- BiBr3 in P21/c, sheet, 1 layer: PBE0@PBE electron affinity 3.62 eV
- Ba4 Cl4 Si1(010) surface in C2/m, 9.3 Å thick film: DFT (r2SCAN) electron affinity 1.66 eV
- In1 Sc1 Se2(11-20) surface in R-3m, 7.7 Å thick film: DFT (PBEsol) electron affinity 3.61 eV
- O4 Sc1 Ta1(010) surface in Pmn2<sub>1</sub>, 12.6 Å thick film: DFT (r2SCAN) electron affinity 2.81 eV
- Cs2CuAuCl2Br4 in I4/mmm, (100) surface, 3.7 Å film: DFT (PBEsol) electron affinity 5.02 eV
- NiS2 in P21/c, sheet, 1 layer: hybrid DFT (HSE06) electron affinity 3.74 eV
- Hf1 O6 Sn1 Sr2(100) surface in I4/m, 8.5 Å thick film: PBE0@PBE electron affinity 2.71 eV
- Br5 Fr2 Na3(100) surface in C2/m, 13.2 Å thick film: DFT (r2SCAN) electron affinity 1.34 eV
- Cl1 Co1 F1, neutral V<sub>Cl</sub> defect in a sheet, 36-atom supercell: DFT (r2SCAN) (remark: doubtful: the cell isn't fully relaxed) electron affinity 4.97 eV
- In4GaAsSb4 in R3m, (11-20) surface, 4.5 Å film: DFT (PBEsol) electron affinity 3.78 eV
- Ge3SeTe2 in P3m1, (11-20) surface, 8.2 Å film: DFT (r2SCAN) electron affinity 4.08 eV
- As1 Au1 Sr1(110) surface in I4<sub>1</sub>md, 6.2 Å thick film: hybrid DFT (HSE06) electron affinity 2.99 eV
- Cu2 Ge1 Se3(100) surface in Cmc2<sub>1</sub>, 11.7 Å thick film: DFT (r2SCAN) electron affinity 4.27 eV
- monoclinic AlNbO<sub>4</sub>(110) surface in C2/m, 10.7 Å thick film: DFT-LDA electron affinity 3.99 eV
- As1 Pt1 Sb1(001) surface in P2<sub>1</sub>3, 6.2 Å thick film: N12-SX electron affinity 4.23 eV
- Mg1 Sb2 Sr2(010) surface in Cmc2<sub>1</sub>, 8.8 Å thick film: r²SCAN+rVV10 electron affinity 2.14 eV
- Cs1 F3 Sn1(010) surface in Pnma, 9.0 Å thick film: hybrid DFT (HSE06) electron affinity 0.98 eV
- Pt1 S1 Se1 in C2/m, freestanding sheet, thickness of 2 layers: HSE06+D3 electron affinity 4.43 eV
- K1 Sc1 Se1 Te1(11-20) surface in R3m, 4.1 Å thick film: HSE03 electron affinity 2.65 eV
- Mg2C in Fm-3m, (110) surface, 11.5 Å film: PBEsol+D3(BJ) electron affinity 3.48 eV
- K1 O2 Sc1(11-20) surface in P6<sub>3</sub>/mmc, 4.8 Å thick film: SG4 electron affinity 1.03 eV
- ordered Sn<sub>0.2</sub>Ge<sub>0.8</sub>Te(010) surface in Cm, 6.3 Å thick film: DFT (PBEsol) electron affinity 4.34 eV
- Cs1 H1(10-10) surface in P6<sub>3</sub>/mmc, 18.6 Å thick film: DFT (PBEsol) electron affinity 0.50 eV
- Cs2CdAsH in P21/m, (010) surface, 6.7 Å film: DFT (PBEsol) electron affinity 1.56 eV
- Cu1 H6 Ir1 K2(11-20) surface in P-3m1, 5.6 Å thick film: vdW-DF3-opt1 electron affinity 1.91 eV
- Sn2 Sr1 Te3(100) surface in Immm, 9.1 Å thick film: HSEsol electron affinity 3.08 eV
- Cs2 Cu2 S1 Se1(010) surface in Amm2, 5.4 Å thick film: hybrid DFT (HSE06) electron affinity 0.70 eV
- Al1 As3 In4 P2(010) surface in Cm, 6.3 Å thick film: DFT (PBEsol) electron affinity 4.69 eV
- Mo2 S2 Se1 Te1, freestanding sheet: hybrid DFT (HSE06) (remark: doubtful) electron affinity 3.47 eV
- F6 Ge2 Pb1(010) surface in C2/m, 13.9 Å thick film: OFR2 electron affinity 2.33 eV
- ordered MgS<sub>0.5</sub>Se<sub>0.5</sub>(010) surface in Pmmn, 16.0 Å thick film: DFT-LDA electron affinity 3.29 eV
- ordered In<sub>0.5</sub>Al<sub>0.5</sub>S(110) surface in C2/m, 5.1 Å thick film: DFT (PBEsol) electron affinity 2.86 eV